Simulation summary

TaTiWMo (#216) by GGA-PBEsol → formation energy -0.07 eV per atom
Cs2PtS2 (#71) by HSE06 → formation energy -1.05 eV per atom
Sr4As2HBr (#166) by PET-OMAD-S+D3(BJ) (machine-learned potential) → formation energy -1.30 eV per atom
ordered Ba2NCl0.5I0.5 (#166) by GGA-PBEsol → formation energy -1.33 eV per atom
CaIr2SiGe (#107) by vdW-DF-cx → formation energy -0.81 eV per atom
ordered Ge0.8Si0.2 (#160) by HSE06 → formation energy 0.01 eV per atom
Ti4C2SbAs (#187) by PET-OMat-S (machine-learned potential) → formation energy -0.82 eV per atom
GeSi8C (#160) by TM (remark: doubtful: it includes the strain energy of another functional's geometry) → formation energy 0.19 eV per atom
Au2InGaTe4 (I-42m) by HSE06 → formation energy -0.32 eV per atom
ordered BaGa1.5Al0.5 (#8) by PET-MAD-S 1.6 (machine-learned potential) → formation energy -0.51 eV per atom
K3AuSe2 (#167) by MACE-MPA-0 (machine-learned potential) → formation energy -0.99 eV per atom
LiCo2IO6 (#146) by HSE06 → formation energy -0.93 eV per atom
Mg3Sn2Te5 (#12) by r²SCAN+SOC (remark: doubtful: it includes the strain energy of another functional's geometry) → formation energy -0.66 eV per atom
KLiZnSe2 (#119) by PET-OMAD-S (machine-learned potential) → formation energy -1.06 eV per atom
CaLaAsTe (#160) by GGA-PBEsol → formation energy -1.55 eV per atom
AgCuSn2 (#123) by SCAN+rVV10 (remark: doubtful: it includes the strain energy of another functional's geometry) → formation energy 0.20 eV per atom